- trigonal MgZn3S3Te (P3m1): r²SCAN mass density 4.094 g/cm3, avg. NN distance r_NN 2.401 Å, a-axis length 3.965 Å, lattice constant c 13.23 Å, mean distance between the magnesium site and the 4 closest atoms 2.603 Å